Calculated properties

adsorbed P atom on the Mo(111) surface, phosphorus in the energetically favored site, area density 1.9 nm⁻² by rev-vdW-DF2 => maximum host-atom displacement 0.20 Å, host-lattice strain energy 0.26 eV
ordered Hf0.5Zr0.5O2 (space group #7), vacancy–Si defect pair (V_O–Si_Hf), O site, 2 Hf + 2 Zr neighbours at a mean 2.19 Å, net moment 1 μB at charge +1 and 0 μB at charge 0, metastable form at charge 0 by r2SCAN (remark: one charge is never the lowest (negative U); such values missed their lab check) => Franck–Condon relaxation energy in charge state +1 after a vertical transition from charge state 0 0.82 eV, Huang–Rhys factor in charge state +1, starting from the geometry of charge state 0 21, effective phonon frequency ħΩ for charge state +1 in the +1/0 configuration coordinate diagram 31 meV, Franck–Condon relaxation energy in charge state 0 after a vertical transition from charge state +1 0.74 eV, Huang–Rhys factor in charge state 0, starting from the geometry of charge state +1 19, effective phonon frequency ħΩ for charge state 0 in the +1/0 configuration coordinate diagram 30 meV
a-InGaZnO (In:Ga:Zn = 4:1:1), O atom (neighbours In at 2.02 Å (which has 5 O), In at 2.03 Å (6 O), Zn at 2.09 Å (5 O); 3.99 Å from the defect) at an O vacancy (charge +2; the missing O was bonded to 4 In; nearest metals In at 2.0 Å, In at 2.6 Å, In at 2.6 Å, In at 2.7 Å and In at 3.6 Å), broadened by 1 eV, energy scale aligned to the experimental peak of ZnO by LAK with a full core hole on r²SCAN geometries (remark: not checked against measurements; a learned potential made the glass; includes a lasting rearrangement of the glass) => O K-edge XANES peak height (absolute cross section, peak 1 of 4) 0.79 Mb, absolute height of the 2nd of 4 peaks in the oxygen K-edge absorption spectrum 0.71 Mb, absolute height of the 3rd of 4 oxygen K-edge absorption peaks 0.65 Mb, oxygen K-edge X-ray absorption cross section at peak 4 of 4 0.41 Mb
reaction AlH3(N(CH3)3)* → AlH3* + N(CH3)3* on Al-terminated γ-TiAl(110) precovered with 7.3 Br per nm², 1.37 nm² of surface per periodic cell by optB88-vdW//rev-vdW-DF2 (remark: the same calculation in rev-vdW-DF2 missed its lab check on clean surfaces' barriers; the layer has a lower arrangement that the search missed; the barrier may be too high, as the path starts above the reactants' lowest state; the saddle has no imaginary mode on a rigid slab; the surface itself rearranges; counts from the reactant's rearranged layer; the top may be too high, as its layer is in a higher form than the reactant's; may include a further rebuilding of the surface) => ΔETS relative to the clean surface (gas-phase reference for both) 0.01 eV
gaseous Sb(vinyl), name: vinylantimony by binary-encounter-Bethe (BEB) theory on Hartree-Fock orbitals with an ωB97M-V threshold (remark: this method missed its lab check) => peak electron-impact TICS 9.82 Å²
one He atom on free-standing monolayer h-BN with a 13-atom hole (the three rings about one B) whose 9 rim atoms each carry one H by rev-vdW-DF2 on r²SCAN+rVV10 geometries (remark: r2SCAN+rVV10 missed its lab check on the few such cases measured) => adsorption energy E_ads in the physisorbed state (negative when bound) -0.028 eV
diamond cubic silicon (space group #227), Si–Au defect pair (Si_i–Au_Si), spin magnetic moments of 0 and 1 μB in charge states +1 and 0, respectively by DD-r²SCAN (remark: it has rearranged away from the named sites; one charge is never the lowest (negative U)) => transition level ε(+1/0) measured from the VBM 0.95 eV, transition level ε(+1/0) measured down from the CBM 0.20 eV
SiF2CH3* → SiFCH3* + F* on the Ni/Si-terminated NiSi(010) surface (lattice parameters b < a < c) by rev-vdW-DF2 (remark: this method missed its lab check) => reaction barrier measured from the adsorbed reactant 0.41 eV
β-silicon nitride, Mg–Hf defect pair (Mg_Si–Hf_Si), total magnetic moment 1 μB for q = +1 and 0 μB for q = 0, metastable configuration at q = 0 by HSE06 => transition level ε(+1/0) measured from the VBM 0.21 eV, transition level ε(+1/0) measured down from the CBM 5.56 eV
bare monoclinic ZrO2(-111) substrate, ordered monolayer of C6H6O (R-OH → RO* + H*, R = phenyl, H* on a surface anion), 4.51 molecules/nm², 2 per cell by rev-vdW-DF2 (remark: this kind of calculation missed its lab check; such tilts were far too large) => mean tilt angle θ of the tails relative to the surface normal 27 degrees
amorphous In-Ga-Zn oxide (In:Ga:Zn = 1:4:1), 102 O atoms, defect-free, quenched sample 6 by r2SCAN (remark: such values missed their lab check; a learned potential made the glass) => site-averaged absolute value of C_Q for ¹⁷O (all O sites) 4.87 MHz, mean absolute value of C_Q (e²qQ/h) for ¹⁷O at the 86 sites bound to 3 metal centres 5.17 MHz, mean absolute value of C_Q (e²qQ/h) for ¹⁷O at the 14 sites bound to 4 metal centres 2.96 MHz
metathesis reaction B(CH3)3 + SiCl(CH3)3 → BCl(CH3)2 + Si(CH3)4 in the gas phase by CCSD(T)//ωB97X-D3(BJ) (remark: not checked against measurements) => ΔH_rxn at 298 K 14.3 kJ mol⁻¹
Ia-3 In2O3 with 9.5×10²⁰ Re atoms/cm³ occupying 3.12% of the In positions, ordered array of neutral impurities, 6 nearest-neighbor O, pure host's r2SCAN lattice, local symmetry -3, spin-orbit coupling neglected by r2SCAN (remark: the same calculation in HSE06 missed its lab check) => calculated band gap change of the undoped host at the same electron concentration in a jellium background -0.020 eV, optical bandgap increase of the undoped host with as many excess electrons in a homogeneous neutralizing background 1.206 eV, m*e,opt of the undoped host at matched carrier density with jellium compensation 0.388 m_0, unscreened ħω_p (undoped host, same electron count, jellium background) 1.84 eV
the aqueous equilibrium [AsO2(C2H3O2)(OH)]⁻ ⇌ [AsO3(C2H3O2)]²⁻ + H⁺, ligand, in any protonation state: acetate by ωB97M-V/SMD//B3LYP-D4 with no outer waters and a literature proton hydration energy (remark: this method missed its lab check; the method's mean absolute error on like measurements is 4.1 log units) => pKa value at 25 °C 11.2, standard Gibbs free energy of reaction at 25 °C 64.1 kJ mol⁻¹
perovskite BaZrO3 with 4 Sn for Zr in 8 formula units, one quasi-random cell, stress-free, space group P42/mmc, pseudocubic axes a ≤ b ≤ c by PBEsol on r²SCAN+rVV10 geometries (remark: not checked against measurements) => average Born effective charge of Sn along the a axis 4.54 e, average Born effective charge of Sn along the b axis 4.54 e, average dynamical effective charge of tin in the c direction 4.57 e, average Born effective charge of O along the a axis -2.66 e, average Born effective charge of O along the b axis -2.66 e, average dynamical effective charge of oxygen in the c direction -2.67 e
the gas-phase oxidative addition Rh(acac) + HBr → RhH(acac)Br, acac: acetylacetonate by r²SCAN-D4//ωB97X-D3(BJ) (remark: the same calculation in ωB97M-V missed its lab check on activation energies; a ground state's spin is unsure) => H(TS) − H(separated reactants) at 298 K on the triplet (S = 1) surface -48.0 kJ mol⁻¹